Calculated properties

With N12, we obtain for ZrNi5Pt3 (Imm2) (remark: doubtful: it includes the strain energy of another functional's geometry) a ZrPt8–ZrNi8 mixing energy (I4/mmm endmembers as reference) of -56.39 meV/atom.